formula & symmetry & system & theory & remark & result \\
\hline
amorphous oxide with a metal composition of In:Ga:Zn = 5:1:3 & - & O atom (bonded to 3 In and 1 Zn; 2.70 Å from the defect) at an O vacancy holding one H (charge +1; as H on metal; the missing O was bonded to 2 In and 2 Zn; nearest metals Zn at 1.7 Å, In at 2.5 Å, In at 2.7 Å, Zn at 2.8 Å and Ga at 3.1 Å) & r²SCAN & not checked against measurements; a learned potential made the glass; includes a lasting rearrangement of the glass; without the cell's charged background, about 0.2 eV higher per unit of positive charge; with the core hole its sign may differ & initial-state O 1s core-level binding energy shift relative to the O average in the defect-free film 0.61 eV; O 1s binding energy shift without final-state effects, relative to the same atom in the absence of the defect 0.13 eV \\
the product complex of the gas-phase ligand exchange AlH(CH3)2 + SiH2Cl2 → Al(CH3)2Cl + SiH3Cl & - & singlet & PW6B95-D3(BJ)//ωB97X-D3(BJ) & not checked against measurements & enthalpy minus the summed enthalpies of the isolated reactants, all at 298 K -113.5 kJ/mol \\
amorphous GaZnO_x (Ga/Zn = 5/1) & - & O atom (bonded to 2 Ga and 1 Zn; 2.80 Å from the defect) at an O vacancy holding one H (charge -1; as H on metal; the missing O was bonded to 3 Ga; nearest metals Ga at 1.3 Å, Ga at 2.0 Å, Ga at 2.4 Å, Ga at 3.0 Å and Ga at 3.5 Å) & LAK on r2SCAN geometries & such values missed their lab check; a learned potential made the glass; metals trap two of the electrons, and in HSE06 such forms are almost never as stable as charge +1 & oxygen-17 quadrupolar coupling C_Q 4.64 MHz \\
non-crystalline HfO$_{2}$ with 6.7 surface OH groups per square nanometer & - & reaction HfCl4 → HfCl3* + Cl* at a full inhibitor layer of aniline (bound by aniline + OH* → C6H6N* + H2O; 4.2 per nm²), surface cell area 1.19 nm² & optB88-vdW//r2SCAN+rVV10 & not checked against measurements; an unconfirmed saddle; one patch of a glass that a learned potential made; other bonds change too & apparent activation energy relative to the separated reactants 1.25 eV; ΔE‡ (from the adsorbed state) 1.89 eV; TS energy on the inhibited surface relative to that on the uninhibited surface, each at its best site 3.26 eV \\
clean Rh(111) & - & surface Rh atom (bonded to 9 Rh, and to Al of the adsorbate; level with the adsorbate-free surface's top heavy atom) beside intact adsorbed AlMe2Cl, coverage = 1.01/nm2 & PBEsol ΔSCF on r2SCAN+rVV10 geometries & its lab check passed, but had no case like this; partly dissociated, with a bond stretched by over 18%; at best metastable, as a reacted form is lower & rhodium 3d5/2 electron binding energy below the Fermi level after calibration against a single experimental peak 306.79 eV; ΔBE(Rh 3d5/2) vs. the substrate peak -0.42 eV \\
vacuum-separated ZrO$_{2}$ (101) slab containing 8 cation planes and constructed from the non-centrosymmetric orthorhombic structure (space group Pca2_1) & - & polar along c, each face carrying 3 HF per 37 Å² surface cell & one-shot HSE06 on r2SCAN+rVV10 orbitals and geometries & not checked against measurements; it may have no barrier to the lower form; sensitive to the arrangement of H; only metastable; the k-mesh can miss a band edge & ionisation potential at the positive polar surface 6.09 eV; ionisation energy I of the surface with negative bound charge 8.30 eV; electron affinity of the positive polar surface 1.41 eV; EA of the negatively polarized surface 3.62 eV; computed E$_{g}$ (counting any surface states) 4.68 eV \\
Ta2Si & I4/mcm & Ta on Si's site paired with one Si vacancy & GGA-PBEsol & not checked against measurements & E$_{b}$ (Si vacancy and Ta on Si's site, energy released on pairing) 0.89 eV \\
the gas-phase dissociative ionization e⁻ + SiMe3(OEt) → SiMe3⁺ + OEt + 2 e⁻ & - & - & PBE0-D3(BJ)//ωB97X-D3(BJ) & not checked against measurements; a structure keeps a stray imaginary mode & thermodynamic threshold (T = 0 K) 10.95 eV \\
bare Ru(0001) & - & reaction [C5H6O2]H* + HfCl4 → [C5H6O2]HfCl3* + HCl at a full inhibitor layer of acetylacetone (enol) (bound by Hacac → C5H7O2* + ½ H2; 2.5 per nm²), 1.57 nm² cell, gas at 10 Pa & transition-state theory on r2SCAN+rVV10 & not checked against measurements; with estimated vibrations & log10 of the attempt frequency for reaction from the adsorbed state in s⁻¹ at 250 °C 13.1; decadic logarithm of the rate coefficient in s⁻¹ for reaction out of the adsorbed state at 250 °C -0.8 \\
a-In$_{2}$O$_{3}$ & - & In atom (bonded to 4 O; to 5 O without the defect; 3.67 Å from the defect) at an O vacancy holding one H (charge +1; as H on metal; the missing O was bonded to 4 In; nearest metals In at 2.0 Å, In at 2.5 Å, In at 2.6 Å, In at 3.0 Å and In at 3.7 Å) & r²SCAN & such values missed their lab check, which had only other elements; a learned potential made the glass & ¹¹⁵In quadrupole coupling C_Q (eQV_zz/h) 216 MHz; electric field gradient asymmetry parameter 0.79 \\
NiAl & Pm$\bar{3}$m & step along [1-10] on the (110) surface, single-height step on vicinal (3 3 $\bar{1}$) with 8.6 Å wide terraces, no reconstruction, PBEsol lowest-energy edge at midpoint chemical potentials, minimum coordination number 7 at Al, 0.5 extra Al atoms per repeat unit with respect to the bulk and terraces & GGA-PBEsol & such dipoles came out smaller than the few measured ones & dipole moment per step-edge period μ$_{step}$ (positive for a work function decrease) 0.212 D \\
monoclinic (P21/c) HfO2 with La on 6.25% of the cation sites and Ta on 6.25% of the cation sites & - & stress-free, one quasi-random Hf28La2Ta2O64 cell & DFT-LDA & not checked against measurements & computed E$_{g}$ (counting any defect levels) 3.56 eV \\